Simulation summary

Task: estimate the r²SCAN result for K3Au2 (Immm).
Answer: enthalpy of formation -0.28 eV/atom

Task: estimate the r²SCAN result for SrPt5Ga2 (Immm).
Answer: bare Drude plasma energy 4.59 eV, lowest bare plasma energy over all polarisations 3.59 eV, lowest plasmon energy 13.14 eV, solar absorptance of an opaque sample 40 %, fraction of daylight transmitted by a 10-nm-thick film 18 % and spectral extent of optical hyperbolicity 0.00 eV

Task: estimate the r²SCAN result for K2CdPu3O12 (P2/c).
Answer: m_e* along b 2.5 m0 and electron effective mass at 21° from the normal to the bc plane 9.4 m0

Task: estimate the r²SCAN result for WRuB (C2/m).
Answer: occupation n_5d per W atom 4.8, tungsten 5d band centre (filled states only, Fermi level at zero) -3.60 eV, occupation n_4d per Ru atom 7.1, ruthenium 4d band centre (filled states only, Fermi level at zero) -3.51 eV, occupation n_2p per B atom 2.5 and boron 2p band centre (filled states only, Fermi level at zero) -6.01 eV